DFT results

With PBEsol+D3(BJ), we obtain for monoclinic Cs2AsP2 (C2/m) (remark: doubtful: the cell and its end members may not have kept one structure) an energy of mixing from Cs2As3 and Cs2P3 in the Fmmm structure of 21.45 meV/atom.